Simulation summary

At the revPBE level, SnCu₂Tl₂S₄ (Ibam) shows a formation energy of -0.29 eV/atom.